crystal; space group; experimental value; theory; calculated band gap [eV]
Si3PON5; No. 7; -; DFT-HSE06; 6.02
alpha-Bi2O3; No. 14; band gap = 2.8 eV (approximate); r²SCAN+rVV10; 2.64
MgZnIn4Ge2N8; No. 7; -; r²SCANh; 1.77
Li2Zn2Ga2AsP3; P-4m2; -; DFT-HSE06; 1.55